Computed values

At the HSE06 on r2SCAN geometries level, an O atom (bonded to 2 In and 2 Zn; 2.43 Å from the defect) at an O vacancy (charge +2; the missing O was bonded to 2 In and 2 Zn; nearest metals In at 2.2 Å, Zn at 2.2 Å, Zn at 2.2 Å, In at 2.3 Å and Zn at 3.6 Å) in amorphous In-Ga-Zn oxide (In:Ga:Zn = 5:1:6) (remark: such values missed their lab check; a learned potential made the glass; includes a lasting rearrangement of the glass; the sign means little, as η is near 1) shows a ¹⁷O quadrupolar coupling constant C_Q of -2.67 MHz. According to HSE06-D3(BJ)//r2SCAN+rVV10 with a CCSD(T) cluster correction, the etch step (*Si)(*SiF)2SiF + H2O(g) → (*Si)(*SiF)SiF(OH) + *SiHF (H2O breaking the Si-Si chain bond) on Si(110), with one F on each top Si atom (1.25 nm² cell) (remark: not checked against measurements) has an initial-state adsorption energy Ead (negative for binding) of -0.31 eV and an E(product) − E(separated reactants) of -0.12 eV. According to r2SCAN+rVV10, a free-standing brookite TiO2(010) slab with 3 cation layers (bare slab, Miller indices for a 9.2 × 5.4 × 5.1 Å cell) (remark: not checked against measurements) has a mean Bader charge of the cations in cation layer 1, counted inward from the surface and averaged over the two faces of 2.26 e and a mean Bader charge of the cations in cation layer 2, counted inward from the surface and averaged over the two faces of 2.32 e. At the ωB97M-V//ωB97X-D3(BJ) level, the gas-phase dissociative electron attachment e⁻ + AlMe2(SiCl3) → AlMe(SiCl3)⁻ + CH3 (remark: not checked against measurements) shows a 0 K thermochemical limit for the reaction of 1.31 eV. At the LAK on r2SCAN geometries level, an In atom (neighbours O at 2.16, 2.18, 2.18, 2.24, 2.24 and 2.26 Å; nearest metal Ga at 2.97 Å; 2.87 Å from the defect) at interstitial H (charge 0; as H on metal; nearest metals Zn at 1.8 Å, Zn at 2.4 Å, Ga at 2.4 Å, In at 2.5 Å and In at 2.9 Å) in amorphous InGaZnO4 (remark: a learned potential made the glass; this form is never the stable one in HSE06) shows a s-like net spin within the atom's PAW radius of -0.002 electrons, an α minus β p-electron population in the atom's PAW sphere of -0.002 electrons and a local d spin magnetization in the PAW sphere of -0.001 electrons. At the PBEsol + Landauer transport level, Mn substituting for Cu at the (211) twin boundary in θ-CuAl2 (number of solute atoms per unit GB area = 2.71 nm⁻²) (remark: the same calculation in r2SCAN missed its lab check on pure metals' clean boundaries; may include another fault beside the boundary; what a magnetic solute adds depends strongly on the functional; the functionals differ on the solute's moment; may not be converged) shows a spin-up specific resistance of 2.09 fΩ m² and an AR_↓ of 2.33 fΩ m². At the LAK ΔSCF on r2SCAN geometries level, a hydroxyl's O at interstitial H (charge -1; with two electrons trapped on metals) in amorphous In-Ga oxide (In:Ga = 1:5) (remark: a learned potential made the glass; some sites include a lasting rearrangement of the glass; most sites are probably less stable than at charge +1) shows an O 1s ΔBE spread (1σ over 8 sites) of 0.41 eV. According to r2SCAN+rVV10 with PBEsol's Born charges and ε∞, anatase TiO2 with 2 Al for Ti and 2 Sb for Ti in 8 formula units (lowest arrangement found, stress-free, space group C2/m, the ideal anatase cell's axes a ≤ b, single domain at 0 K and fixed strain) (remark: this method missed its lab check) has a ΔD/(ε0 ΔE) along b between E = ±1 MV/cm of 30.3, a ΔPb from 0 to 1 MV/cm (E ∥ b) of 2.59 μC/cm2 and an energy storage density at 1 MV/cm along b of 1.28 J/cm³. According to ωB97M-V//ωB97X-D3(BJ), gaseous GeCl2(NH2)⁺ (cation of: amidodichlorogermanium) has a ground-state 2S + 1 value of 1. At the rev-vdW-DF2 level, H2 adsorbed on Si-terminated CoSi2(111) with 16.1 × 10¹⁴ atoms/cm² of predeposited Si (slab area 1.12 × 10⁻¹⁴ cm² per cell) shows a net Bader charge of the adsorbate of -0.01 e, a Δφ on adsorption of -0.01 eV and a maximum harmonic vibrational wavenumber of the adsorbate of 4274 cm⁻¹. According to HSE06 ΔSCF on r2SCAN geometries, Si(B) in hexagonal BN (at the measured lattice, charge +1, atom: N with 3 B at 1.53 Å and 1 Si at 1.96 Å, 2.0 Å from the defect) (remark: such values missed their lab check) has a change in nitrogen 1s binding energy from its perfect-crystal value of 2.62 eV. According to LDA, tetragonal (P42/nmc) HfO2 with Ba on 3.12% of the cation sites and compensating vacancies on 1.56% of the O sites (clamped to the polar phase's (001) plane at +1% biaxial strain, in its own lowest orientation, one quasi-random Hf31BaO63 cell) (remark: not checked against measurements; the tetragonal cell is distorted, and is tetragonal only on average) has a short lattice constant of the pseudocubic cell of 5.024 Å, an intermediate axis length of the pseudocubic unit cell of 5.028 Å and a length of the longest pseudocubic cell edge of 5.254 Å. According to r2SCAN+rVV10//rev-vdW-DF2, solid Ru(C5H4I)(C5H5) (C5H4I has SMILES Ic1cc[cH-]c1) (molecular crystal, space group Pc, 4 formula units per primitive cell, hypothetical packing copied from the Fe analogue) (remark: the same calculation in rev-vdW-DF2 missed its lab check on differences between like compounds) has a vibrationless sublimation energy Δ_subE at 0 K of 102.0 kJ/mol and a heat of sublimation at 298 K (approximated as static energy − 2RT) of 97.1 kJ/mol. According to a collision-limit estimate on PBE0-D3(BJ), the gas-phase reaction Ga(OtBu)3 → Ga(OtBu)2 + OtBu (remark: not checked against measurements) has a maximum possible log10 k∞ at 200 °C, k∞ in s⁻¹ of -18.8, a maximum possible log10 k∞ at 300 °C, k∞ in s⁻¹ of -11.9 and a maximum possible log10 k∞ at 400 °C, k∞ in s⁻¹ of -7.0. According to HSE06 on r2SCAN geometries, an ordered alloy with B substituting for 1 of 16 Ge atoms in Ge (space group Fd-3m) (charge-neutral Ge15B cell with F-43m symmetry, under [111] uniaxial tensile stress, remaining stresses zero) (remark: not checked against measurements; a rough estimate, from a coarse k-mesh; earlier instabilities weren't tested) has a theoretical tensile strength (estimated at the strain of the r2SCAN stress peak) of 15.6 GPa. At the ωB97M-V//r2SCAN+rVV10 level, the reaction Si-H* + aniline → Si-NHPh* + H2 on 2×1 reconstruction of the Si0.5Ge0.5 (100) surface terminated with one hydrogen per dimerized atom (1.22 nm² of surface per supercell) (remark: not checked against measurements; one random arrangement of the alloy) shows an adsorbed-product state energy with respect to the isolated reactants of -0.56 eV, a reaction energy to the fully separated products, referenced to the separated reactants of -0.48 eV and a desorption energy E_des of the gas-phase product of 0.08 eV.